r2SCAN on HSE06 geometries gives substitutional Sr on the Hf site (Sr_{Hf}) in monoclinic HfO2 (P21/c, #14) (charge -1, spin 1/2, about C1 symmetry, nucleus: Hf with 7 O at 2.04 to 2.21 Å, 3.09 Å from the atom with the most spin) (remark: this charge is never the stable one; the isotropic part lacks core polarization) a ¹⁷⁷Hf isotropic hyperfine parameter a_iso of -7.23 MHz and a dipolar ¹⁷⁷Hf hyperfine coupling constant T (A∥ = a_iso + 2T) of -0.33 MHz.